{"compound": "α-Al2O3", "space_group": "R-3c", "system": "Cl on O's site next to Zr on Al's site, charge 0, spin 1, about C1 symmetry, nucleus: Al with 6 O at 1.85 to 2.01 Å, 3.47 Å from the atom with the most spin", "method": "r2SCAN on HSE06 geometries", "remark": "the ground state is unsure", "²⁷Al quadrupolar coupling constant [MHz]": -6.00, "Voronoi atomic spin population ρ [electrons]": 0.005}
{"compound": "wurtzite AlN", "space_group": "P63mc", "system": "Y on Al's site next to Y on Al's site, charge -1, spin 1/2, about Cs symmetry, nucleus: Al with 4 N at 1.82 to 1.91 Å, 3.13 Å from the atom with the most spin, mean of 2 alike", "method": "r2SCAN on HSE06 geometries", "²⁷Al quadrupolar coupling constant [MHz]": 4.61, "Voronoi atomic spin population ρ [electrons]": 0.007}